Simulation summary

compound & space group & case & theory & remark & E$_{ads}$ per Cl atom (vs. ½ Cl$_2$, negative = exothermic, ZPE excluded) [eV] \\
\hline
Ir & Fm-3m & free-standing 1.16 nm thick (100) film, 6 atomic layers, with 6.7 Cl atoms/nm² adsorbed in an ordered layer on the top face & PBEsol on rescaled r2SCAN geometries & not checked against measurements & -2.06 \\